DFT results

the first transition state in the aqueous cleavage of the Si-H bond of SiH2(GeH3)-H (a cluster model of SiGe) by HF2⁻ with NH4⁺, 3 further explicit waters, etchant at 1 mol/L, its parts already together, associative path; at this point: Si-F forms and 2 H transfers | B3LYP-D4/C-PCM | Si–H(leaving group) distance: 1.481 Å | magnitude of the unstable-mode frequency: 157 cm^-1 | forming Si–F bond distance: 2.165 Å | angle θ between the incipient bond and the bond to the leaving group (LG): 81 degrees
wurtzite CdSe (P6₃mc) in which 1.39% of the Cd sites hold In, a dopant density of 2.4×10²⁰ cm⁻³, without spin-orbit coupling, r2SCAN+rVV10 cell size and shape kept as before doping, periodically spaced neutral dopants | LAK on r²SCAN geometries (remark: not checked against measurements) | doping-induced valence band edge shift (aligned at the host cores): -0.021 eV | spectral weight retained by the valence band edge: 99 % | VBM weight on In: 0.0 % | doping-induced conduction band edge shift (aligned at the host cores): -0.054 eV | Bloch spectral weight of the CB edge: 98 % | indium character of the conduction band edge: 2.9 %
As₂Se₃ glass, one Ar atom | PBE0-D3(BJ) on r²SCAN+rVV10 geometries (remark: not checked against measurements; a learned potential made the glass; in some cells one of the path's saddles is unconfirmed, so the barrier may be too low, or a lower path may be missing, or the top is approximate, as no saddle converged) | median of ETS − E_gas for permeation over 5 cells (TS: highest point of the easiest path through the glass, gas: free-gas reference state): 0.95 eV | median percolation barrier for diffusion through 5 glass cells, each measured from its deepest site: 1.01 eV
gas-phase elimination of an atomic hydrogen anion from MgH(NiPr₂)⁻ to leave Mg(NiPr₂) | ωB97M-V//ωB97X-D3(BJ) (remark: not checked against measurements; the ion is at best metastable) | 0 K dissociation energy: 2.30 eV
GaAs (110) surface, bare before adsorption, with 8.9 × 10¹⁴ Cl atoms/cm² adsorbed, cell area 1.35 nm² | HSE06//r²SCAN+rVV10 (remark: a rebuilt layer, which a real surface needn't reach; r2SCAN+rVV10 missed its lab check on level shifts) | change in vacuum level on surface modification, aligned to the potential in the slab interior: 1.41 eV
the gas-phase dissociative ionization e⁻ + Ru(NH2)(hfac)(CO)2 → Ru(hfac)(CO)2⁺ + NH2 + 2 e⁻, hfac: hexafluoroacetylacetonato | B2GP-PLYP-D3(BJ)//ωB97X-D3(BJ) (remark: not checked against measurements) | thermochemical threshold at 0 K: 10.87 eV
Cu monomer at a close-packed step on Pd(100) | DFT (PBEsol) (remark: the same calculation in r2SCAN+rVV10 missed its lab check on metal adatoms) | ΔE_ads at the bottom of the step, from the free atom (negative for exothermic adsorption): -4.074 eV
α-cristobalite SiO2(101) with 4.9 Si-H per nm², O atom (in HO2; bonded to O, and to Si of the surface) of reacted O3 (split into OH (with H from the slab, on Si) and HO2 (with H from the slab, on Si)), coverage 0.61 per nm² | HSE06 ΔSCF on r²SCAN+rVV10 geometries (remark: its lab check passed, but had no case like this; other products may be lower; less sure, as electrons probably drifted into a level that the hole pulls down) | EB(O 1s) (adsorbate-free surface E_vac = 0, calibrated to one experimental line): 538.86 eV | ΔBE(O 1s) vs. the substrate peak: 1.23 eV